Mo₂Ni₂Si₃Ge [No. 99]
functional: AM05
density of states within about 0.2 eV of the Fermi level: 0.714 states/eV per atom

2H delafossite copper(I) chromite, (0001) in-plane biaxial strain of -1.5%
functional: PBEsol+SOC
magnetic moment: 0.8 μB per atom

Al5SiS4 [I4/m], at 12 GPa
functional: PBEsol
density of states within about 0.2 eV of the Fermi level: 0.257 states/eV per atom

Ta2Zn [Fmmm], +2% uniaxial strain along [010], other dimensions held
functional: WC
calculated band gap: 0.0 eV

Ni₄MoV [No. 59]
functional: PET-OMat-S (machine-learned potential)
volume: 12 Å³ per atom

Pb₄SbAsBr₂ [No. 119], (001) in-plane biaxial strain of +4.5%
functional: r2SCAN
remark: doubtful: the gap is so narrow that the bands may be crossed or inverted
calculated band gap: 0.1 eV

C4H8N10O8 [P-1], +3% biaxial strain in the (001) plane
functional: HSE06+BSE
binding energy of the lowest direct exciton: 2.238 eV
energy of the lowest bright exciton: 2.124 eV

zirconium(IV) sulfide [No. 186]
functional: MVS
hole mass (harmonic mean over directions): 0.871 m_e